Calculated properties

Compound; Symmetry; System; Functional; Remark; Result
Mg3CdTe4; P-43m, No. 215; Mg-site Zr (Zr(Mg)), ordered alloy; HSE06; -; "0–0 transition energy for electron capture starting from charge state +2 1.70 eV; relaxation energy E_rel (electron capture, initial charge +2) 0.25 eV; mean phonon energy Eph for capture of an electron by the +2 charge state 22 meV; lower bound on the Huang–Rhys factor S for electron capture in charge state +2 11.4; classical energy barrier to non-radiative electron capture by the defect in charge state +2 2.06 eV; PL band maximum ħω_max for radiative capture of a CBM electron in charge state +2 1.45 eV"
gallium phosphide (GaP); -; Mn interstitial (Mn(i)); DD-RSH-CAM; "a lower state may be missing; this method missed its lab check on levels"; "ZPL energy for hole capture by the +1 charge state 1.77 eV; lattice relaxation energy for hole capture by the +1 charge state 0.17 eV; average phonon energy for hole capture in charge state +1 34 meV; lower-bound Huang-Rhys factor for capture of a hole by the defect with charge +1 5.1; classical barrier height Eb for nonradiative h⁺ capture at q = +1 3.75 eV; emission peak energy for radiative hole capture in charge state +1 1.60 eV"